DFT results

C1 Ge7 O32 Sr16 in P1, compare: mixture
functional: RPBE against the same mixture relaxed again
RPBE energy relative to the mixture of competing phases: 29 meV atom⁻¹

La1 Sn2 in Cmmm, compare: mixture
functional: RPBE against the same mixture relaxed again
RPBE energy relative to the mixture of competing phases: 9 meV atom⁻¹